First-principles data

crystal & system & functional & remark & result \\
\hline
(111) face of bare silver & ordered monolayer of the phosphonic acid C11H25O3P (R-PO(OH)2 → RPO3H* + ½ H2, R = undecyl), surface density 3.47 molecules per nm², 1 in each cell & rev-vdW-DF2 & not checked against measurements & energy of reaction per attached molecule starting from the unfunctionalised substrate and the gas (negative if downhill) -1.89 eV; SAM formation energy per area vs the unfunctionalized surface and gas-phase precursor (favorable when negative) -6.6 eV/nm²; work function of the bare surface 4.81 eV \\
bare RuAl(110) surface & ordered monolayer of the thiol C6H6S (R-SH → RS* + ½ H2, R = phenyl), surface density 3.19 molecules per nm², 2 in each cell & optB88-vdW on rev-vdW-DF2 geometries & not checked against measurements; r2SCAN+rVV10's magnetism here may be an artefact; a ring has leant over, and binds through its carbons & energy of reaction per attached molecule starting from the unfunctionalised substrate and the gas (negative if downhill) -2.64 eV \\